Calculated properties

ωB97X-D3(BJ) gives gaseous HfF4(CO) (name: carbonyltetrafluorohafnium) a shortest Hf-F distance (center to ligand) of 1.904 Å, a longest Hf-F distance (center to ligand) of 1.917 Å, a Hf-C distance of 2.685 Å, a smallest C-Hf-F angle of 76 degrees, a largest C-Hf-F angle of 180 degrees and a smallest F-Hf-F angle of 103 degrees.
PBE0-D3(BJ) predicts that gaseous HfF4(py) (py: pyridine) has a shortest Hf-F distance (centre to ligand) of 1.904 Å, a longest Hf-F distance (centre to ligand) of 1.915 Å, a Hf-N distance (centre to ligand) of 2.411 Å, an intrinsic atomic orbital charge on the central Hf of 1.90 e and a Bader charge on the central Hf of 2.82 e.
ωB97X-D3(BJ) gives gaseous HfF4(NHMe2)⁻ (doublet, anion of: (dimethylamine)tetrafluorohafnium) (remark: the ion is at best metastable) a shortest Hf-F distance (center to ligand) of 1.960 Å, a longest Hf-F distance (center to ligand) of 2.018 Å, a Hf-N distance of 2.449 Å, a smallest F-Hf-F angle of 90 degrees, a largest F-Hf-F angle of 166 degrees and a smallest F-Hf-N angle of 73 degrees.